DFT results

PBEsol gives Si2CGe [I-42d] (-1.5% biaxial strain in the (100) plane) a strain energy per atom of 5.654 meV per atom and a ⟨σ_∥⟩ (tension positive) of -3.915 GPa.

Stillinger-Weber (force field) gives a sheet of MoSeTe (+3% biaxial strain in its plane) a strain energy per atom of 20.96 meV per atom and a mean normal membrane stress (tension positive) of 3.071 N/m.